Computed values

- Hg3TeS2 in C2, on the lattice of Cd3TeS2: DFT-PBEsol lowest optical-branch frequency at the BZ center (negative for an imaginary mode) 24.83 cm-1
- V₂Pt₃Pd in Pmm2, orthorhombic: DFT-r2SCAN enthalpy of formation -0.5 eV atom⁻¹
- CdAs₂PbO₆ in R3, rhombohedral: DFT-PBEsol (remark: without LO-TO splitting) highest Γ-point phonon frequency 721 cm-1
- TaMo₄ in R-3m, rhombohedral: HISS average DOS within approximately ±0.2 eV of the Fermi level 0.369 states/eV per atom
- RhIn2 in P4/mmm: DFT-r2SCAN average DOS within approximately ±0.2 eV of the Fermi level 0.460 states/eV per atom, Fermi velocity averaged over the Fermi surface 7.481 10⁵ m/s, Drude ħω_p (rms average over x, y and z) 6.138 eV, ħω_p,ab 6.705 eV, unscreened plasma frequency along c 4.807 eV, ⟨ρλ⟩ (orientational average) 11.27 10⁻¹⁶ Ω m²
- TiPtS₂Se₂ in P-3m1, trigonal: r2SCAN+D3(BJ) volume per atom 20 Å^3/atom
- In3Ga4PAs6 in Cm: PET-OMat-S (machine-learned potential) (remark: without LO-TO splitting) highest Γ-point phonon frequency 321 cm-1
- chalcopyrite magnesium silicon arsenide: WC enthalpy of formation -0.3 eV atom⁻¹
- SrCaCdGa in F-43m, cubic: SevenNet-0 (machine-learned potential) bulk modulus K 30 GPa
- HfNbAl₄ in F-43m, cubic: PET-MAD-S 1.6 (machine-learned potential) G_Hill 102.0 GPa, Young's modulus (Voigt–Reuss–Hill average) 243.3 GPa, elastic constant C11 273.2 GPa, elastic constant C12 61.24 GPa, elastic constant C44 99.47 GPa, ν_VRH 0.193
- LiBr2 in P-1: DFT-HSE06 theoretical E_g (direct) 3.119 eV
- ordered Cs₂AuP₀.₅Sb₀.₅ in Amm2, orthorhombic: r2SCAN+D3(BJ)-ATM (remark: doubtful: it includes the strain energy of another functional's geometry) enthalpy of formation -0.6 eV atom⁻¹
- ordered Ga₀.₅Al₀.₅Se in P-6m2, hexagonal: DFT (LDA) elastic constant C13 11.00 GPa, elastic constant C33 32.45 GPa, elastic constant C44 9.41 GPa, ν_VRH 0.247
- ordered Hf₀.₅Ti₀.₅IrCuGa in P-4m2, tetragonal: r2SCAN+SOC average DOS within approximately ±0.2 eV of the Fermi level 0.641 states/eV per atom
- ordered In₀.₅Al₀.₅P₀.₇₅As₀.₂₅ in R3m, rhombohedral: DFT-HSE06 volume per atom 24 Å^3/atom
- Ta₅Pd in P4/mmm, tetragonal: DFT-r2SCAN volume per atom 18 Å^3/atom
- Sr₂Au in I4/mmm, tetragonal: SevenNet-l3i5 (machine-learned potential) volume per atom 37 Å^3/atom
- CO in Pnma: PBEsol+D4 (remark: doubtful: it relaxed to a cell whose proportions differ from the given one's by over 8%) theoretical E_g (direct) 5.450 eV
- ScAgSiSn in Pmmm: DFT-r2SCAN average DOS within approximately ±0.2 eV of the Fermi level 0.412 states/eV per atom, Fermi velocity averaged over the Fermi surface 6.970 10⁵ m/s, Drude ħω_p (rms average over x, y and z) 6.285 eV, ⟨ρλ⟩ (orientational average) 10.92 10⁻¹⁶ Ω m²
- Cs₂LiWF₆ in Fm-3m, cubic: r2SCAN+D3(BJ)+SOC volume per atom 16 Å^3/atom
- FeCo₂Pt in P4/mmm, tetragonal: HISS (remark: doubtful: it relaxed to a cell whose proportions differ from the given one's by over 8%) volume per atom 13 Å^3/atom
- AlTe in P-3m1: HSE06+D3 theoretical E_g (direct) 2.318 eV
- Si₂CN₄ in Aea2, orthorhombic: r2SCAN+D4 (remark: without LO-TO splitting) highest Γ-point phonon frequency 2341 cm-1
- B₂NP in Pmc2₁, orthorhombic, -3.6% biaxial strain in the (100) plane: DFT-HSE06 theoretical E_g (direct) 1.507 eV
- CuGa₃P₂S₂ in P-4m2, tetragonal: DFT-PBEsol directionally averaged hole effective mass (harmonic mean) 0.317 m_0, G_Hill 43.86 GPa, Young's modulus (Voigt–Reuss–Hill average) 112.5 GPa, elastic constant C11 157.4 GPa, elastic constant C12 36.03 GPa
- ordered Mg₀.₅Zn₀.₅Se in P-4m2, tetragonal, at 1 GPa: DFT-r2SCAN (V − V_0)/V_0 -1.641 %
- MgIrZn in Amm2: BLYP enthalpy of formation -0.5 eV atom⁻¹
- AgRhSe2 in R-3m: MS0 volume per atom 19 Å^3/atom
- Hf2ZnGa3 in R-3m: HSE12s+SOC average DOS within approximately ±0.2 eV of the Fermi level 0.327 states/eV per atom
- LaRu2As2 in I4/mmm: DFT-r2SCAN ρλ figure of merit for c-axis transport 9.214 10⁻¹⁶ Ω m²
- Pb₃CdS₄ in C2/m, monoclinic: DFT (LDA) lowest optical-branch frequency at the BZ center (negative for an imaginary mode) 53.43 cm-1
- ordered ZrAgAl₀.₇₅Ga₀.₂₅ in Imm2, orthorhombic: SevenNet-l3i5 (machine-learned potential) θ_D from elastic constants 310.4 K